| formula | system | functional | remark | result |
|---|---|---|---|---|
| wurtzite GaN with 16.7% Ca and 16.7% Hf on the cation sublattice | stress-free, one Ga32Ca8Hf8N48 SQS, homogeneous ferroelectric reversal along the path through the layered-hexagonal nonpolar reference | DFT (r2SCAN) | not checked against measurements | activation barrier for ferroelectric switching 249.2 meV per formula unit; E_reversed − E_initial (dopants fixed in place) -1.6 meV per formula unit; P_s along c (ΔP/2) 114.2 μC/cm2 |
| wurtzite AlN with 16.7% B on the cation sublattice | biaxially strained (+3%) (0001) film, single Al40B8N48 SQS, coherent polarization reversal through the layered hexagonal phase | DFT (r2SCAN) | not checked against measurements | activation barrier for ferroelectric switching 259.7 meV per formula unit; E_reversed − E_initial (dopants fixed in place) 3.8 meV per formula unit |
| Ca-substituted polar orthorhombic HfO2 with Ca on 3.12% of cation sites and 1.56% of the O sites vacant to compensate it | (001) epitaxial film, +2% biaxial strain, alloy modeled by one Hf31CaO63 SQS, polarization reversal of 32 formula units along the lowest path found without constraints | r2SCAN+rVV10 | not checked against measurements; the path passes a structure below both polar states; its saddle is one of uniform reversal | activation barrier for ferroelectric switching 16.6 meV per formula unit |
| wurtzite AlN with 12.5% Zn and 12.5% Si on the cation sublattice | fully relaxed, one Al36Zn6Si6N48 SQS, lowest unconstrained polarization switching pathway found for 48 f.u. | DFT (LDA) | not checked against measurements | activation barrier for ferroelectric switching 85.1 meV per formula unit |
| wurtzite AlN with Sc on 33.3% of the cation sites | (0001) film at -2% biaxial strain, one quasi-random Al32Sc16N48 cell, lowest unconstrained path found for polarization reversal in 48 formula units | DFT (r2SCAN) | not checked against measurements | activation barrier for ferroelectric switching 65.4 meV per formula unit |
| wurtzite GaN with 16.7% Sc on the cation sublattice | biaxially strained (+3%) (0001) film, single Ga40Sc8N48 SQS, coherent polarization reversal through the layered hexagonal phase | DFT (r2SCAN) | not checked against measurements | activation barrier for ferroelectric switching 306.4 meV per formula unit; E_reversed − E_initial (dopants fixed in place) 0.0 meV per formula unit |
| wurtzite GaN with 4.17% In on the cation sublattice | fully relaxed, one Ga46In2N48 SQS, lowest unconstrained polarization switching pathway found for 48 f.u. | DFT (r2SCAN) | not checked against measurements | activation barrier for ferroelectric switching 112.5 meV per formula unit |
| wurtzite AlN with Be on 6.25% of the cation sites and compensating vacancies on 2.08% of the N sites | stress-free, one Al45Be3N47 SQS, homogeneous ferroelectric reversal along the path through the layered-hexagonal nonpolar reference | r2SCAN+rVV10 | not checked against measurements | activation barrier for ferroelectric switching 185.9 meV per formula unit; E_reversed − E_initial (dopants fixed in place) -0.6 meV per formula unit; P_s along c (ΔP/2) 130.2 μC/cm2 |